formula, symmetry, lab value, method, remark, result
PrEr₃S₆, P2₁/m, -, r²SCAN, 4f levels left out, pressure derivative of the band gap -36.4 meV/GPa; calculated volumetric deformation potential of the energy gap 2.88 eV; calculated logarithmic volume derivative of the minimum direct bandgap 2.88 eV; inverse volume compressibility 79.2 GPa
MnFe₃(PO₄)₄, Pm, -, r²SCAN+U, -, "pressure derivative of the band gap -12.3 meV/GPa; calculated volumetric deformation potential of the energy gap 0.74 eV; calculated logarithmic volume derivative of the minimum direct bandgap 0.74 eV; normalized volume derivative of the magnetic moment, (V/M)(dM/dV) 0.06; inverse volume compressibility 59.8 GPa"
Lu(OH)Se, P2₁/m, -, r²SCAN, -, pressure derivative of the band gap -24.1 meV/GPa; calculated volumetric deformation potential of the energy gap 1.72 eV; calculated logarithmic volume derivative of the minimum direct bandgap 0.82 eV; inverse volume compressibility 71.2 GPa
Ba₃GeN, C2/m, -, r²SCAN+rVV10, -, pressure derivative of the band gap 49.5 meV/GPa; calculated volumetric deformation potential of the energy gap -1.18 eV; calculated logarithmic volume derivative of the minimum direct bandgap -0.45 eV; inverse volume compressibility 23.8 GPa
Sr₃Ga₃N₅, P-1, -, r²SCAN, -, pressure derivative of the band gap 48.2 meV/GPa; calculated volumetric deformation potential of the energy gap -4.90 eV; calculated logarithmic volume derivative of the minimum direct bandgap -4.90 eV; inverse volume compressibility 102 GPa
CuSeO₄·H₂O, P-1, -, r²SCAN, -, "pressure derivative of the band gap -51.8 meV/GPa; calculated volumetric deformation potential of the energy gap 1.82 eV; calculated logarithmic volume derivative of the minimum direct bandgap 1.92 eV; normalized volume derivative of the magnetic moment, (V/M)(dM/dV) 0.02; inverse volume compressibility 35.1 GPa"
C6H8N2, P21/c, -, r²SCAN+rVV10, -, pressure derivative of the band gap -149 meV/GPa; calculated volumetric deformation potential of the energy gap 1.77 eV; calculated logarithmic volume derivative of the minimum direct bandgap 1.36 eV; inverse volume compressibility 11.9 GPa
ordered Ba₀.₇₅Sr₀.₂₅F₂, I4/mmm, -, r²SCAN, -, pressure derivative of the band gap 55.5 meV/GPa; calculated volumetric deformation potential of the energy gap -3.55 eV; calculated logarithmic volume derivative of the minimum direct bandgap -4.31 eV; inverse volume compressibility 63.9 GPa
Ag₇Zr₆F₃₁, R-3, -, r²SCAN, -, pressure derivative of the band gap -5.6 meV/GPa; calculated volumetric deformation potential of the energy gap 0.50 eV; calculated logarithmic volume derivative of the minimum direct bandgap 0.53 eV; inverse volume compressibility 88.1 GPa
SrBi₂ZrO₆, R3, -, r²SCAN, -, pressure derivative of the band gap -7.0 meV/GPa; calculated volumetric deformation potential of the energy gap 0.39 eV; calculated logarithmic volume derivative of the minimum direct bandgap 1.16 eV; inverse volume compressibility 56.1 GPa
dilithium sulfide, Pnma, bulk modulus 137 GPa (anti-PbCl2 type), r²SCAN, -, pressure derivative of the band gap -42.8 meV/GPa; calculated volumetric deformation potential of the energy gap 1.79 eV; inverse volume compressibility 41.7 GPa
C₉H₁₅BN₈, P-1, -, r²SCAN+rVV10, -, pressure derivative of the band gap -129 meV/GPa; calculated volumetric deformation potential of the energy gap 1.64 eV; calculated logarithmic volume derivative of the minimum direct bandgap 1.64 eV; inverse volume compressibility 12.7 GPa
Ba₃Lu₂Zn₅O₁₁, F-43m, -, r²SCAN, -, pressure derivative of the band gap 15.0 meV/GPa; calculated volumetric deformation potential of the energy gap -1.63 eV; calculated logarithmic volume derivative of the minimum direct bandgap -1.63 eV; inverse volume compressibility 109 GPa
C₂H₈CdCl₂N₄S₂, Pmn2₁, -, r²SCAN+rVV10, -, pressure derivative of the band gap -40.7 meV/GPa; calculated volumetric deformation potential of the energy gap 0.69 eV; calculated logarithmic volume derivative of the minimum direct bandgap 0.12 eV; inverse volume compressibility 16.9 GPa
Ba₂Ca(HPO₄)₂(H₂PO₄)₂, P2₁/c, -, r²SCAN, -, pressure derivative of the band gap 106 meV/GPa; calculated volumetric deformation potential of the energy gap -5.74 eV; calculated logarithmic volume derivative of the minimum direct bandgap -5.83 eV; inverse volume compressibility 54.1 GPa
C4H8Cl2O2Sn, P21/c, -, r²SCAN+rVV10, -, pressure derivative of the band gap 56.4 meV/GPa; calculated volumetric deformation potential of the energy gap -0.68 eV; calculated logarithmic volume derivative of the minimum direct bandgap -0.68 eV; inverse volume compressibility 12.1 GPa
C₃H₄BN₂Cl₃, P-1, -, r²SCAN+rVV10, -, pressure derivative of the band gap -136 meV/GPa; calculated volumetric deformation potential of the energy gap 1.83 eV; calculated logarithmic volume derivative of the minimum direct bandgap 1.38 eV; inverse volume compressibility 13.5 GPa
Na₃DyCl₆, P2₁/c, -, r²SCAN+rVV10, 4f levels left out, pressure derivative of the band gap -25.1 meV/GPa; calculated volumetric deformation potential of the energy gap 0.61 eV; calculated logarithmic volume derivative of the minimum direct bandgap 0.74 eV; inverse volume compressibility 24.5 GPa
Ag2Mn2GeS6, C2/m, -, r²SCAN, -, "pressure derivative of the band gap -139 meV/GPa; calculated volumetric deformation potential of the energy gap 4.50 eV; calculated logarithmic volume derivative of the minimum direct bandgap 4.65 eV; normalized volume derivative of the magnetic moment, (V/M)(dM/dV) 0.05; inverse volume compressibility 32.4 GPa"
Mn5OF11, P1, -, r²SCAN+U, -, "pressure derivative of the band gap 68.6 meV/GPa; calculated volumetric deformation potential of the energy gap -1.95 eV; calculated logarithmic volume derivative of the minimum direct bandgap -1.55 eV; normalized volume derivative of the magnetic moment, (V/M)(dM/dV) 0.03; inverse volume compressibility 28.5 GPa"
antifluorite dipotassium monoxide, -, -, r²SCAN, -, pressure derivative of the band gap 106 meV/GPa; calculated volumetric deformation potential of the energy gap -3.45 eV; calculated logarithmic volume derivative of the minimum direct bandgap -4.92 eV; inverse volume compressibility 32.5 GPa
GeTa₃(PO₄)₆, R3, -, r²SCAN, -, pressure derivative of the band gap 38.2 meV/GPa; calculated volumetric deformation potential of the energy gap -2.46 eV; calculated logarithmic volume derivative of the minimum direct bandgap -2.42 eV; inverse volume compressibility 64.6 GPa
Cu₃NbTe₃S, R3m, -, r²SCAN+rVV10, -, pressure derivative of the band gap -30.7 meV/GPa; calculated volumetric deformation potential of the energy gap 1.24 eV; calculated logarithmic volume derivative of the minimum direct bandgap 1.80 eV; inverse volume compressibility 40.3 GPa
BaVF₅, P2₁2₁2₁, -, r²SCAN+U, -, "pressure derivative of the band gap -14.0 meV/GPa; calculated volumetric deformation potential of the energy gap 0.52 eV; calculated logarithmic volume derivative of the minimum direct bandgap 0.55 eV; normalized volume derivative of the magnetic moment, (V/M)(dM/dV) 0.05; inverse volume compressibility 37.4 GPa"